When the (11-20) surface of CaMg5P4 (P-3m1) (4.2 Å film) is calculated with BEEF-vdW, the surface energy per unit area is 0.85 J m-2. We ran SevenNet-l3i5+D3(BJ) (machine-learned potential) on the point defect Bi_{Zn} in Zn4SnGeO8 (I-4m2) (1 of 8 replaced) and found that its substitution energy E_sub is 1.96 eV. We ran HSE06 on InGa4AlSb6 (Cm) and found that its calculated minimum direct band gap is 0.842 eV. We ran PBEsol on CaTa3O8 (Cm) and found that its enthalpy of formation is -2.84 eV/atom. We ran HLE17 on the point defect F_{i}^{×} in Sc2InF7 (Cmmm) (simulation box of 30 atoms) and found that its net magnetic moment of the simulation cell (spin only) is 1 μB and its largest on-site spin moment is 0.483 μB. We ran r2SCAN on Sc2InSe (P63/mmc) and found that its lattice parameter a is 3.687 Å and its lattice parameter c is 15.30 Å. We ran PBEsol on Ca2CdAsSb (Cmc21) and found that its V/N is 27.0 Å³ per atom. When Cd substituting for Sn in Y5Ga2Sn (Fmmm) (1 in 4) is calculated with HISS, the density of states N(E) averaged over approximately EF ± 0.4 eV is 0.640 states/eV per atom.